{"formula": "Y5HfN6", "sg": "C2/m", "case": "P = 10 GPa", "xc": "DFT-PBEsol", "atomic volume [A^3/atom]": 13.0}
{"formula": "Li7Ni2", "sg": "P-31m", "xc": "MACE-MPA-0 (machine-learned potential)", "atomic volume [A^3/atom]": 14.8}
{"formula": "Al3Se2", "sg": "R-3m", "xc": "SevenNet-0 (machine-learned potential)", "remark": "doubtful: it relaxed to a cell whose proportions differ from the given one's by over 8%", "atomic volume [A^3/atom]": 19.3}
{"formula": "CePtSi", "sg": "I41md", "case": "P = 3 GPa", "xc": "DFT (r2SCAN)", "atomic volume [A^3/atom]": 20.3}